DFT results

* hexagonal ZnNb4C3 (space group P6_3/mmc): r2SCAN interband ε2 averaged over 800–2500 nm 37